Crystal & Space group & Functional & Exfoliation energy E$_{exf}$ with the layer frozen at its bulk geometry [meV/Å^2] & Repeat distance per layer in the bulk [Å] & Distance of closest approach between atoms of different layers [Å] \\
\hline
C4H8CdO6 & P21/c & r2SCAN+rVV10 & 36.2 & 7.34 & 1.67 \\
PtAu2F8 & P-1 & r2SCAN+rVV10 & 39.5 & 3.69 & 2.52 \\
KAlH$_{4}$P$_{4}$O$_{14}$ & P$\bar{1}$ & r2SCAN+rVV10 & 99.2 & 7.57 & 1.51 \\
Ba6IrO2 & C2/m & r2SCAN+rVV10 & 29.9 & 6.59 & 4.62 \\